- SrSi$_{0.75}$Ge$_{0.25}$O$_3$ (space group C2/c), random mixed crystal: DFT (r2SCAN) average volume per atom 15 Å³/atom
- B2 ZrRu(111) surface (space group Pm$\bar{3}$m), terminated by Ru over Zr and, on the other side, terminated by Zr over Ru: DFT (r2SCAN) mean surface excess energy per unit area 2.59 J/m2, tensile surface stress averaged over both faces and all in-plane directions 2.5 N/m